Calculated properties

Compound; Case; Theory; Remark; Unit-cell parameter a [angstrom]; Lattice constant b [angstrom]; Lattice parameter c [angstrom]
polar orthorhombic (Pca21) ZrO2 with Al on 3.12% of the cation sites, Ga on 3.12% of the cation sites and compensating vacancies on 1.56% of the O sites; stress-free, one quasi-random Zr30AlGaO63 cell; DFT (PBEsol); not checked against measurements; 5.245; 5.036; 5.063